Q: What does GGA-PBEsol give for Y/P co-substituted Pca2₁ Hf₀.₅Zr₀.₅O₂ (Y on 6.25% of cation sites, P on 6.25% of cation sites) (stress-free, one quasi-random Hf14Zr14Y2P2O64 cell, single domain, axis 1 the long one and 3 along the polarization as counted from fluorite) (remark: not checked against measurements)?
A: The elastic constant C11 is 287 GPa, the elastic constant C22 is 308 GPa, the elastic constant C33 is 317 GPa, the elastic constant C23 is 126 GPa, the elastic constant C13 is 108 GPa and the elastic constant C12 is 116 GPa.

Q: What does DD-r2SCAN give for Si on Hf's site next to Ta on Hf's site in monoclinic HfO2 (space group P21/c) (in its lowest form at each charge) (remark: not checked against measurements)?
A: The charge-state +1 relaxation volume, Fermi level pinned to the valence band edge is -5.0 Å^3, the relaxation volume ΔV_rel of the +1 charge state, Fermi energy at the conduction band edge is -3.8 Å^3, the strain derivative of the defect formation energy, dE_f/dε, for biaxial tension in the (001) plane, q = +1, EF at the VBM is 170 meV/% and the dE^f/dε under [100] uniaxial tension, charge state +1, EF = EV is 30 meV/%.

Q: What does HSE give for the As-Ga pair (AsSi–GaSi) in alpha-quartz O₂Si (charge -1, spin 1/2, about C1 symmetry, nucleus: O with 1 Si at 1.62 Å and 1 As at 1.84 Å, 1.84 Å from the atom with the most spin) (remark: this charge is never the stable one)?
A: The ¹⁷O isotropic hyperfine coupling constant is -119 MHz, the anisotropic ¹⁷O hyperfine coupling constant b (A∥ = a + 2b) is -40.3 MHz, the electric quadrupole interaction constant eQV_zz/h of O-17 is -5.72 MHz, the nuclear quadrupole coupling asymmetry η is 0.81, the site spin magnetisation (Voronoi-cell integration) is 0.233 electrons and the site-projected net spin of s character (PAW sphere) is 0.015 electrons.

Task: estimate the HSE06 + transition-state theory with a kT/h prefactor result for a Ge dangling bond (backed by two Si and one Ge) near the interface of SiO2 on relaxed Si0.5Ge0.5(001) (0.5 Å into the Si0.5Ge0.5 from interface 2, total charge 0, reaction: Ge• + H2O → Ge-OH + H) (remark: one path at one site in one model; the released atom ends up bonded, not free; not checked against measurements).
Answer: log10 kf (kf in s⁻¹, ZPE-corrected) at 125 °C -0.7, log10 kf (kf in s⁻¹, ZPE-corrected) at 400 °C 5.1, log10 k_−1 (k_−1 in s⁻¹, reverse step, ZPE-corrected) at 125 °C 2.8 and log10 k_−1 (k_−1 in s⁻¹, reverse step, ZPE-corrected) at 400 °C 7.1